DFT results

PNS (space group I2_12_12_1) was studied in r2SCAN, where its calculated min. direct gap equals 3.061 eV.

Within LMBJ, ZnHgSSe (space group P6_3mc) is found to have a harmonic average of the effective mass of holes over crystal directions of 0.404 m_0.

AlIrZrMg (space group F-43m) was studied in LDA, where its C44 equals 105.2 GPa, its Poisson's ratio (Hill) equals 0.316, its longitudinal sound velocity v_l (polycrystalline) equals 5.338 km s⁻¹, its transverse acoustic velocity v_T in polycrystalline form equals 2.771 km s⁻¹ and its θ_D from elastic constants equals 366.2 K.

Within HISS, Li2AgZn (space group P4/mmm) (at 6 GPa) is found to have a calculated bandgap of 0.0 eV.

Within HSE06, RuWMo4 (space group P4/mmm) is found to have a density of states N(E) averaged over approximately E_F ± 0.2 eV of 0.690 states/eV per atom.

Within HSE06, orthorhombic tridymite (SiO2) (space group C222_1) (+1.6% uniaxial strain along [100], other dimensions held) is found to have a nearest-neighbor distance averaged over all atoms of 1.605 Å, a shortest Si–neighbor distance in the first coordination shell of 1.600 Å and a longest Si bond length in the first coordination shell of 1.611 Å.

AlZn2Au3 (space group Cmmm) (at 10 GPa) was studied in TASK, where its density of states N(E) averaged over approximately E_F ± 0.2 eV equals 0.197 states/eV per atom.

PtSnS4 (space group P-3m1) was studied in r2SCAN+D3(BJ), where its unit cell dimension a equals 3.597 Å, its cell parameter along the c axis equals 11.15 Å, its mass per unit volume equals 5.875 g/cc, its nearest-neighbor distance averaged over all atoms equals 2.475 Å, its shortest Pt–neighbor distance in the first coordination shell equals 2.398 Å and its longest Pt bond length in the first coordination shell equals 2.398 Å.

ReCaF6 (space group R-3) (+2% biaxial strain in the (11-20) plane) was studied in HSE06 (remark: without LO-TO splitting), where its top zone-centre optical mode equals 661 cm^-1.

Al2MgGeN4 (space group Pm) was studied in LDA, where its electron effective mass equals 0.28 m_0.

Within r2SCAN, Mg2Na2Si2O7 (space group P-31m) is found to have a calculated bandgap of 4.9 eV.

Within B3PW91, PdKCsCl4 (space group Pmmm) (+3% biaxial strain in the (001) plane, other dimensions held) is found to have a calculated min. direct gap of 3.580 eV.